Computed values

[DFT-r2SCAN] amorphous 1:3:2 indium-gallium-zinc oxide, O atom (bonded to 1 In, 1 Ga and 1 Zn; 3.51 Å from the defect) at interstitial H (charge +1; as a hydroxyl; nearest metals Ga at 2.5 Å, Ga at 2.6 Å, In at 2.9 Å, In at 3.3 Å and Zn at 3.5 Å) (remark: not checked against measurements; a learned potential made the glass; without the cell's charged background, about 0.2 eV higher per unit of positive charge; with the core hole its sign may differ): ΔE_B(O 1s, initial state) with respect to the pristine-film O average = -0.05 eV, change in the atom's initial-state O 1s binding energy on introducing the defect = -0.07 eV
[RPBE//rev-vdW-DF2] MoOF(ads) → MoO(ads) + F(ads) on the Mo(111) surface: transition-state energy relative to the adsorbed reactant = 0.15 eV
[r²SCAN+rVV10] α-cristobalite SiO2(101) surface with a single-silanol density of 4.9 nm⁻², reaction O-H* + Ru(EtCp)(dmpd) → O-Ru(EtCp)* + Hdmpd (first ligand exchange; dmpd = 2,4-dimethylpentadienyl), lateral cell area of 1.63 nm²: Ru-O bond length of the newly formed bond in the product = 1.93 Å
[PBE0-D3(BJ)] gaseous B(SiH3)Cl2: magnitude of the dipole moment = 0.44 D, HOMO level = -8.38 eV, calculated HOMO-LUMO separation = 6.13 eV, zero-point vibrational correction = 80.9 kJ mol⁻¹, standard-state entropy at 298 K = 343 J/(mol K), calculated harmonic wavenumber of the strongest IR absorption band = 856 1/cm
[HSE06 on r²SCAN+rVV10 geometries] silicon-doped HfO2, antipolar orthorhombic phase (Pbca), dopant concentration 18.8% of cation sites, stress-free, Hf26Si6O64 SQS supercell, one configuration (remark: not checked against measurements; the monoclinic phase is strongly distorted): ΔE vs. monoclinic (P2_1/c) = 111.2 meV per formula unit
[PBE0-D3(BJ)//ωB97X-D3(BJ)] gas-phase dissociation ZrCp2Cl2 → ZrCp2Cl + Cl (remark: not checked against measurements): bond dissociation energy at 0 K = 4.32 eV
[binary-encounter-Bethe (BEB) theory on Hartree-Fock orbitals with an ωB97M-V threshold] gaseous BI, name: boron monoiodide (remark: not checked against measurements): total electron-impact ionization cross section at 10 eV = 0.0971 Å², total electron-impact ionization cross section at 12 eV = 0.748 Å², total electron-impact ionization cross section at 15 eV = 2.17 Å², total electron-impact ionization cross section at 20 eV = 4.08 Å², total electron-impact ionization cross section at 30 eV = 6.16 Å², total electron-impact ionization cross section at 50 eV = 7.30 Å²
[DFT-r2SCAN] Pca2₁ HfO2 with 3.12% Si on the cation sites, 0 GPa, one Hf31SiO64 quasirandom supercell, spatially uniform +P to −P switching, cross-plane oxygen motion through Pbcm (remark: not checked against measurements): energy barrier to polarisation reversal, ΔE_b = 192.7 meV per formula unit, energy of the polarization-reversed state with respect to the starting state, for a fixed dopant arrangement = 0.1 meV per formula unit, P_s along c (ΔP/2) = 74.9 μC/cm²
[LAK with a full core hole on r²SCAN geometries] a-InGaZnO4 (cooling rate 3 K/ps), O atom (neighbours Ga at 1.83 Å (which has 4 O), Zn at 1.89 Å (4 O), Ga at 2.00 Å (4 O), In at 2.65 Å (6 O); 2.06 Å from the defect) at an O vacancy (charge +2; the missing O was bonded to 2 Ga and 1 Zn; nearest metals Ga at 1.9 Å, Zn at 1.9 Å, Ga at 2.0 Å, Zn at 3.2 Å and Zn at 3.3 Å), broadening of 1 eV, energy axis shifted so the ZnO peak matches experiment (remark: not checked against measurements; a learned potential made the glass): σ_abs at the only O K-edge peak = 1.19 Mb
[r²SCAN+rVV10] amorphous TiO2 with 4.1 OH/nm², tetrakis(dimethylamido)hafnium adsorbed on a full inhibitor layer of butanethiol (bound by BuSH + OH* → C4H9S* + H2O; 2.7 per nm²), slab cell with a surface area of 1.46 nm² (remark: not checked against measurements; one patch of a glass that a learned potential made): adsorption energy for molecular (undissociated) adsorption, negative if favourable = -1.91 eV
[r²SCAN on r²SCAN+rVV10 geometries] pristine ruthenium (0001) substrate, C atom (bonded to 3 H and C; C-C 1.50 Å; one of 3 alike) of intact adsorbed Si(OEt)4, adsorbed at a surface density of 0.99 × 10¹⁴ per cm² (remark: the hole is probably overscreened in this small cell): final-state partial charge on C from Bader analysis, including the charge of the core hole = -1.12 e, Bader electrons gained by the adsorbate upon core-hole creation (overestimates the charge transfer) = 0.44
[transition-state theory on r²SCAN+rVV10] Si0.5Ge0.5(100)-(2×1), with one H on each dimer atom, reaction Ge-H* + AsH3 → Ge-AsH2* + H2, 1.22 nm² cell, gas at 10 Pa (remark: this method missed its lab check on sticking probabilities; one random arrangement of the alloy; with estimated vibrations): Arrhenius activation energy of the reaction from the adsorbed state at 250 °C = 1.82 eV, log10 of the pre-exponential factor for the reaction from the adsorbed state in s⁻¹ at 250 °C = 12.1, log10 k_fwd (k_fwd in s⁻¹, adsorbed reactant) at 250 °C = -5.4, log10 of the rate constant of the reverse reaction in s⁻¹ at 250 °C = -6.2, lg of the reactive collision probability at the surface at 250 °C = -18.7
[rev-vdW-DF2] bare Ag(111), ordered monolayer of the thiol C10H5F17S (R-SH → RS* + ½ H2, R = 1H,1H,2H,2H-perfluorodecyl), 2.78 molecules per nm², 1 per cell (remark: this kind of calculation missed its lab check; without the metal adatoms that real thiolates bind): d_SAM (top uncoated-surface atom to top adsorbate atom, excl. H) = 11.3 Å
[RPBE on rescaled rev-vdW-DF2 geometries] Ni_Ti in TiSi2(111) (C54 phase, Si-terminated, site depth 4.7 Å), a < b < c setting (remark: the same calculation in rev-vdW-DF2 missed its lab check on pure metals; the clean surface is partly reconstructed): substitutional incorporation energy of Ni from its ferromagnetic elemental solid, with the displaced Ti placed in solid Ti = 1.91 eV
[HSE06 on r²SCAN+rVV10 geometries] Ca+Ta co-substituted rocksalt AlN (cation-site fractions: 8.33% Ca, 4.17% Ta), stress-free, Al42Ca4Ta2N48 SQS supercell, one configuration (remark: not checked against measurements): valence band offset relative to the wurtzite phase (anion-aligned) = 0.26 eV, LUMO level relative to the wurtzite phase's LUMO, aligned at the anions = -0.62 eV
[r²SCAN with semicore states] amorphous oxide of Ga and Zn in the atomic ratio 1:2, Zn atom (bonded to 4 O at 1.87 to 2.00 Å), pristine, quenched model 2 (remark: such values missed their lab check; a learned potential made the glass): electric quadrupole interaction constant C_Q(⁶⁷Zn) = -17.3 MHz
[r²SCAN+rVV10] amorphous Si3N4 with 4.3 NH2 and 4.3 NH per nm², reaction Mo(CO)6 → Mo(CO)5* + CO at a full inhibitor layer of trichloro(propyl)silane (bound by Si(nPr)Cl3 + H* → SiC3H7Cl2* + HCl; 2.6 per nm²), less one molecule per cell,, 1.16 nm² cell (remark: one patch of a glass that a learned potential made; the slab has a lower form): r‡(Mo–N) for the reacting atoms = 2.91 Å, r‡(Mo–C) for the reacting atoms = 3.11 Å
[DD-r²SCAN] 4H-silicon carbide, W incorporated on the Si sublattice, at the k site of Si, total magnetic moment 1 μ_B for q = +1 and 2 μ_B for q = 0: configuration coordinate displacement ΔQ for the +1/0 transition = 0.70 amu^½ Å, largest atom displacement on changing charge state, +1/0 = 0.05 Å
[B2GP-PLYP-D3(BJ)//ωB97X-D3(BJ)] gaseous ZrS2, name: zirconium disulfide (remark: not checked against measurements; spin-contaminated): ionisation energy (vertical) = 8.45 eV
[r²SCAN on r²SCAN+rVV10 geometries] freestanding (111)-oriented HfO2 thin film 5 cation layers thick, cut from the ferroelectric orthorhombic Pca2_1 phase, polar axis along c, 1×2 supercell, 1 O²⁻ transferred from the negative to the positive surface per 90 Å² (remark: not checked against measurements): γ_surf (mean of both faces) = 1.4 J m-2, energy measured from that of the bulk P21/c monoclinic structure = 465.0 meV per cation, parent bulk phase energy with the monoclinic (P21/c) bulk set to zero = 61.7 meV per cation, energy change ΔE on adding charges to the faces of the bare film, per pair (negative if exothermic) = -0.707 eV, vacuum level difference between the polar faces (positive minus negative) = 0.25 eV
[B3LYP-D4/C-PCM with no outer waters] [Fe(CN)6]³⁻ in aqueous solution, octahedral, doublet, ligand bound by 6 C; ligand, in any protonation state: cyanide (remark: a species' energy may be somewhat high, as it was relaxed in another filling of its open shell): distance between iron and the coordinating carbon of the ligand = 1.961 Å
[DFT-r2SCAN] amorphous 1:2:1 indium-gallium-zinc oxide, 13 non-hydroxyl O atoms (those within 4 Å of the defect) at interstitial H (charge -1; as a hydroxyl; nearest metals In at 2.5 Å, In at 2.6 Å, In at 2.6 Å, Ga at 2.9 Å and In at 3.0 Å) (remark: not checked against measurements; a learned potential made the glass; it may ionize in a larger cell; metals trap two of the electrons, and in HSE06 such forms are almost never as stable as charge +1; includes a lasting rearrangement of the glass; without the cell's charged background, about 0.2 eV higher per unit of positive charge): mean initial-state ΔE_B(O 1s) relative to the same atoms with no defect = 0.02 eV
[r²SCAN+rVV10] P42/nmc tetragonal ZrO2, Gd on 12.5% of cation sites, compensating O vacancies on 3.12% of O sites, epitaxially strained to the (001) plane of the polar phase at -2% biaxial strain, in its own lowest-energy orientation, single Zr28Gd4O62 SQS (remark: not checked against measurements): orientationally averaged ε_∞ = 4.98
[ωB97X-D3(BJ)] gaseous XeF⁻, singlet, in loosely held pieces, anion of: xenon monofluoride: distance between Xe and F = 3.026 Å